We ran HSE06 hybrid DFT on a silicon vacancy defect (Vac_{Si}) in 4H-SiC (space group P63mc) (4H polytype, charge -2, spin 1, on the quasi-cubic site of Si, about Cs symmetry, nucleus: C with 3 Si at 1.82 Å, 3.37 Å from the atom with the most spin, mean of 2 alike) (remark: not fully relaxed) and found that its A_iso(¹³C) is 48.1 MHz, its axial component b of the carbon-13 hyperfine tensor (A∥ = a + 2b) is 22.2 MHz, its net spin within the atom's Voronoi cell is 0.503 electrons, its l = 0 projected spin population in the atom's PAW sphere is 0.022 electrons and its p contribution to the site's PAW-sphere spin magnetisation is 0.255 electrons.

When a vacancy of C next to a vacancy of C in C (space group Fd-3m) (charge 0, spin 1, about C2 symmetry, nucleus: C with 3 C at 1.49 to 1.51 Å, with the most spin, mean of 2 alike) is calculated with PBEsol on HSE06 geometries (remark: the ground state is unsure; may be spin-contaminated), the A_iso(¹³C) is 68.3 MHz, the axial component b of the carbon-13 hyperfine tensor (A∥ = a + 2b) is 17.6 MHz and the net spin within the atom's Voronoi cell is 0.336 electrons.